1. corundum (Al2O3), Si_Al-V_Al pair, charge 0, spin 1, about C1 symmetry, nucleus: Al with 6 O at 1.80 to 2.07 Å, 1.94 Å from the atom with the most spin, mean of 2 alike: DD-PBE0 on HSE06 geometries ²⁷Al quadrupolar coupling constant 2.52 MHz, ∫(ρ↑ − ρ↓) dV over the atom's Voronoi cell -0.006 electrons
2. 2H-AlN, N_i, charge +2, spin 1/2, about C1 symmetry, nucleus: Al with 4 N at 1.86 to 1.90 Å, 4.46 Å from the atom with the most spin: PBEsol on HSE06 geometries ²⁷Al quadrupolar coupling constant -4.05 MHz, ∫(ρ↑ − ρ↓) dV over the atom's Voronoi cell 0.004 electrons